DFT results

formula; space group; system; functional; remark; theoretical Eg (direct) [eV]
MgZrN2; I41/amd; -; HISS; -; 2.171
La2OSe2; Cmc21; -; PBEsol+D3(BJ); -; 2.057
CaLa2HfO6; P21/c; (010)-oriented surface, 11.9 Å film; DFT-PBEsol; -; 3.493
CsInBr3; P-1; (010) surface, 7.5 Å film; DFT-HSE06; -; 3.796
KLuO2; P63/mmc; (11-20)-oriented surface, 5.0 Å film; DFT-HSE06; -; 2.623
CaSb2F12; C2; 2D slab, 1 layer; rVV10; -; 4.511
Cu2GeO3; Cc; (010) surface, 15.9 Å film; DFT-HSE06; doubtful: the cells may differ in a second way, such as a distortion that only some of them made, so their differences needn't come from the stated change; 1.699
RbNbS3; Cmc21; (010)-oriented surface, 18.2 Å film; DFT-HSE06; -; 0.416
half-Heusler ZrPdGe; -; (110)-oriented surface, 8.6 Å film; LAK; doubtful: the gap is so narrow that the bands may be crossed or inverted; 0.187
Bi5SbS2Te7; Cm; -; rVV10; -; 0.455
KAcSeTe; R3m; (11-20)-oriented surface, 9.3 Å film; DFT-HSE06; -; 2.813
TaAsO5; P4/n; (100)-oriented surface, 6.6 Å film; DFT-r2SCAN; -; 3.458
InRhO3 perovskite; -; (001)-oriented surface, 5.3 Å film; HSE03; -; 1.872
CaCdI4; C2/m; -; GW (G0W0 from r²SCAN); -; 4.203
K3BiO4; P-1; -; DFT-HSE06; -; 2.895
CdHgTe2; P3m1; (11-20) surface, 9.2 Å film; HSE03; -; 1.681
Pb5SnS6; P2/m; (110)-oriented surface, 7.2 Å film; DFT-PBEsol; -; 1.037
Rb2KCoH6; Fm-3m; (110) surface, 11.7 Å film; DFT-HSE06; -; 3.030
In2Ga2BAs5; I-4m2; (100) surface, 4.0 Å film; DFT-HSE06; -; 1.245
MgAg2TiS4; I-4; -; BEEF-vdW; -; 1.784
Nb2Sn3S6Se4; Cm; -; HSE06+D3(BJ); -; 0.611
ZrS2; Fd-3m; (001)-oriented surface, 5.1 Å film; r²SCAN+SOC; -; 1.729
SrIn2P2; R-3m; (11-20)-oriented surface, 6.1 Å film; HSEsol; -; 0.252
Hf3Zr2S2Se8; Cm; -; HSEsol+SOC; -; 1.132